First-principles data

compound, symmetry, case, functional, remark, result
TaNb4CN4 (110), "I4mm, #107", 4.4 Å thick film, PBEsol+DMFT, -, maximum PM-phase persistent d-shell moment 0.109 μ_B; largest unscreened (instantaneous) d-shell local moment 1.641 μ_B; quasiparticle mass enhancement 1.068
YHf4Ru5, "P4/mmm, #123", -, PBEsol, -, lowest zone-center optical phonon frequency (negative if imaginary) 45.45 cm⁻¹
Cd4HgZnSe6, "P3m1, #156", "substitutional Ag on the Cd site (site 3 of 4), 1 out of 16", PBEsol, "doubtful: the moment doesn't fit the electron count, so bands are partly filled on this k-mesh", net spin magnetization integrated over the cell 0.553 μ_B; largest atomic spin magnetic moment 0.066 μ_B
YZr3Al8, P3m1, "V substituting for Zr (next to 12 Al, 3 Y and 1 Zr), 1 in 9", HSE06, -, DOS within ~0.4 eV of EF 0.253 states/eV per atom; spin polarisation in the vicinity of the Fermi level -8.32 %; net spin magnetization integrated over the cell 2.527 μ_B; largest atomic spin magnetic moment 2.616 μ_B
Li2PbGeCl6, R3, "neutral Ge-on-Cl antisite (site 2 of 2), 40-atom cell", LDA, -, net spin magnetization integrated over the cell 0.999 μ_B; largest atomic spin magnetic moment 0.287 μ_B
SrLaIr2Ga2, P-3m1, "Pt substituting for Ir, 1 in 8", r²SCAN+SOC, -, DOS within ~0.4 eV of EF 0.556 states/eV per atom
MgMnF4, C2/c, -, PBEsol, -, V/N 11 Å³ per atom
Nb4CrN5 (100), "I4/m, #87", 10.3 Å thick film, HSE06, -, magnetic moment 0.3 μB/atom